Computed values

With DD-PBE0 on HSE06 geometries, we obtain for silicon-site aluminum neighboring silicon-site magnesium in 4H-SiC (4H phase, S = 3/2 center at the Si h site and Si k site, net charge 0 e, local symmetry close to Cs) (remark: such values missed their lab check; not corrected for spin contamination; values under 150 MHz may be the supercell's) a zero-field splitting D (spin-spin part only) of 149 MHz and a size of the zero-field splitting E (spin-spin part only) of 5 MHz. Calculations on beryllium on a lattice site neighboring beryllium on a lattice site in cubic diamond (C) (charge state 0, S = 1, approximately C_3v symmetry) with DD-PBE0 on HSE06 geometries (remark: such values missed their lab check; not corrected for spin contamination) yield a zero-field splitting D (spin-spin part only) of 1639 MHz and a size of the zero-field splitting E (spin-spin part only) of 0.00 MHz. With PBEsol on HSE06 geometries, we obtain for boron-site beryllium neighboring nitrogen-site carbon in h-BN (charge 0, S = 1, close to C₂ᵥ site symmetry, experimental lattice parameters) (remark: such values missed their lab check; the ground state is unsure; not corrected for spin contamination) a zero-field splitting D (spin-spin part only) of 14673 MHz and a size of the zero-field splitting E (spin-spin part only) of 162 MHz.